First-principles data

CsCl-type FeAl by DFT (r2SCAN) → lattice constant a 2.851 Å, theoretical density 5.936 g/cm3, average nearest-neighbor distance 2.469 Å [lab value: a = 2.913 Å (body-centred cubic), density 5.56 g/cm³]
Ti2NbAl3 (P-3m1) by DFT (r2SCAN) → lattice constant a 4.533 Å, c 5.511 Å, theoretical density 4.564 g/cm3, average nearest-neighbor distance 2.677 Å